{"formula": "CHCHCHCCH on Ru(10-11)", "xc": "rev-vdW-DF2", "shortest C-Ru distance (adsorbate C, surface Ru) [Å]": 2.05, "d_max(C-H) within the adsorbate [Å]": 1.15, "longest C-C bond length in the adsorbate [Å]": 1.46}